DFT results

We ran hybrid DFT (HSE06) on Tc on Ti's site in rutile TiO2 in P42/mnm (charge 0, spin 3/2, about D2h symmetry, nucleus: Ti with 6 O at 1.93 to 2.00 Å, 2.98 Å from the atom with the most spin, mean of 2 alike) (remark: hardly checked against measurements for such a metal) and found that its isotropic ⁴⁷Ti hyperfine coupling a is -2.43 MHz and its axial ⁴⁷Ti hyperfine coupling b (A∥ = a + 2b) is -0.18 MHz.